DFT-r2SCAN gives tetragonal Ga3CuEu in I4mm, tetragonal a real relative permittivity (n² − k²) at 633 nm of -5.3 and an imaginary relative permittivity (2nk) at 633 nm of 23.